Compound  Symmetry  Case  Functional  Remark  Result
HfNi2  Fd-3m  on the lattice of HfZn2  r2SCAN  without LO-TO splitting  highest zone-center phonon 235 cm⁻¹
Rb2NaAlF6  Fm-3m  cell parameters taken from K2NaAlF6  PBE  -  computed smallest direct gap 7.252 eV
TaHfC2  P4/mmm  -  PBE  -  density of states within about 0.2 eV of the Fermi level 0.271 states/eV per atom; mean Fermi velocity 7.909 10⁵ m/s; Drude plasma energy (mean over directions) 6.513 eV; Drude plasma energy (in the basal plane) 6.366 eV; Drude plasma energy (along c) 6.797 eV; resistivity times mean free path, ρλ (mean over directions) 9.873 10⁻¹⁶ Ω m²
InGaSb2  P4/mmm  -  SevenNet-0 (machine-learned potential)  -  volume 26.0 Å³ per atom
CaCeAl2O6  R32  P = 2 GPa  PET-OMat-S (machine-learned potential)  -  volume 10.4 Å³ per atom
NbMoS2Se2  R3m  -  rev-vdW-DF2  -  formation energy -0.92 eV per atom
HfSSe  -  2D form  PBE  -  mean distance to the nearest neighbour 2.593 Å; height between the outermost atoms 3.271 Å; lattice constant a 3.712 Å; lattice constant b 19.26 Å; mean distance from the Hf site to its 6 nearest neighbours 2.623 Å
KNa2AgO2  I4mm  -  PBEsol  -  elastic constant C33 61.30 GPa; elastic constant C44 0.82 GPa; Poisson's ratio (Hill average) 0.414
K3Cu3As2  R-3m  under biaxial strain of +3% in the (0001) plane, other dimensions fixed  HSEsol  -  computed smallest direct gap 2.056 eV
Sc3AlN4  Pm-3m  -  r2SCAN+rVV10  doubtful: it includes the strain energy of another functional's geometry  formation energy -1.97 eV per atom
tetragonal HfO2  -  biaxially strained by -3.6% in the (100) plane  PET-MAD-S 1.6 (machine-learned potential)  -  energy relative to the unstrained cell 30.90 meV/atom; mean in-plane stress, positive in tension -13.33 GPa
NbW2MoC4  Cmm2  -  PBEsol  -  density of states within about 0.2 eV of the Fermi level 0.362 states/eV per atom
NaSi  Fm-3m  -  r2SCAN  -  density of states within about 0.2 eV of the Fermi level 0.701 states/eV per atom; mean Fermi velocity 6.766 10⁵ m/s
Hf2CS MAX phase  P63/mmc  -  r2SCAN  doubtful  density of states within about 0.2 eV of the Fermi level 0.178 states/eV per atom
Na3LiBr4  P-43m  -  HSE06@PBE  -  computed smallest direct gap 5.423 eV
InAlN2  Pmn21  -  PET-MAD-S 1.6 (machine-learned potential)  -  volume 12.7 Å³ per atom
K4ZnP2  C2221  +4.5% biaxial strain in the (001) plane  HSE06@PBE  -  computed smallest direct gap 1.587 eV
MoWN2  P4/mmm  cell parameters taken from ZrWN2  r2SCAN  -  density of states within about 0.2 eV of the Fermi level 0.757 states/eV per atom; mean Fermi velocity 5.042 10⁵ m/s
TaNb2C3  P-3m1  -  LAK  -  computed band gap 0.00 eV
MgNiF4  Cmmm  -  PBE+U  -  lowest optical phonon at the zone centre (negative if imaginary) 71.86 cm⁻¹
YInN2  P4/mmm  -  PBEsol  -  bulk modulus 163 GPa
YSc2GaN4  I4/mmm  cell parameters taken from YSc2InN4  SevenNet-l3i5 (machine-learned potential)  -  bulk modulus 145 GPa
Al2InGa3As6  P31m  under biaxial strain of +1.6% in the (0001) plane, other dimensions fixed  PBEsol  doubtful: the gap is so narrow that the bands may be inverted  hole mass (harmonic mean over directions) 0.076 m_e
Co4Cu3  P3m1  under +1.5% shear between [1-100] and [11-20]  MEAM (force field)  -  energy relative to the unstrained cell 0.618 meV/atom; shear stress 1.153 GPa
ScPb2TaO6  Amm2  under biaxial strain of +2% in the (001) plane, other dimensions fixed  PBE  -  mean distance to the nearest neighbour 2.055 Å; shortest distance from Pb to its first shell of neighbours 2.392 Å; longest distance from Pb to its first shell of neighbours 2.485 Å
GeZrTiO6  P3m1  -  PBEsol  doubtful: it includes the strain energy of another functional's geometry  formation energy -2.55 eV per atom
MnCoNi6  R-3m  -  PBE  -  magnetic moment 1.06 μB per atom
hexagonal Y2O2S  P-3m1  -  PBEsol  -  lowest optical phonon at the zone centre (negative if imaginary) 140.7 cm⁻¹
Hg5Se4Te  Imm2  -  PBEsol  -  density 7.991 g/cm³; mean distance to the nearest neighbour 2.672 Å; lattice constant a 4.404 Å; lattice constant b 21.99 Å; lattice constant c 6.207 Å; mean distance from the Hg site to its 4 nearest neighbours 2.694 Å
CoF3  Pm-3m  -  r2SCAN  doubtful  density of states within about 0.4 eV of the Fermi level 0.656 states/eV per atom; spin polarisation near the Fermi level -90.16 %
MgZr2O5  Cmcm  +1.5% biaxial strain in the (001) plane  MACE-MPA-0 (machine-learned potential)  -  volume 14.3 Å³ per atom
ZnS  P63mc  biaxially strained by -0.8% in the (11-20) plane  Stillinger-Weber (force field)  -  energy relative to the unstrained cell 0.802 meV/atom; mean in-plane stress, positive in tension -0.821 GPa